Ga5Yb (space group I4/mmm)
functional: r²SCAN
E_f: -0.35 eV atom⁻¹